We ran HSE06 on Se at the P position in tetragonal LaOPTi (P4/nmm) (1 of 8 replaced) and found that its average DOS within approximately ±0.4 eV of the Fermi level is 0.298 states/eV per atom.